| Compound | Symmetry | Case | Method | ΔEf [eV] |
|---|---|---|---|---|
| SnSi5C6 | P-4m2 | neutral H interstitial, 48-atom cell, from the pure elements | r2SCAN | 2.28 |